CuGaSTe [R3m, #160], +2% strain along [0001], no Poisson relaxation by PBEsol -> E(ε) − E(0) 2.943 meV per atom, stress along the uniaxial loading direction (positive for tension) 2.139 GPa
ZnSnO$_{3}$ [P2/c, #13], -3% (001) biaxial strain, out-of-plane dimension fixed by r2SCAN -> E(ε) − E(0) 23.07 meV per atom, direction-averaged in-plane stress σ$_{ip}$ (positive for tension) -11.81 GPa
CuNbO3 [R-3c], -3% uniaxial strain along [11-20], other dimensions held by PBE -> E(ε) − E(0) 11.14 meV per atom, stress along the uniaxial loading direction (positive for tension) -10.23 GPa
K2CaC2O6 [R-3m], -1.5% biaxial strain in the (0001) plane by SCAN -> E(ε) − E(0) 2.940 meV per atom, direction-averaged in-plane stress σ$_{ip}$ (positive for tension) -2.159 GPa